Formula  Case  Method  Remark  Bond length F-Ge (at the defect) [Å]
GaN  Ge–F complex (Ge(Ga)–F(i)), defect charge 0, Cs point symmetry  HSE06 at r2SCAN's lattice  further local modes may be missing  1.946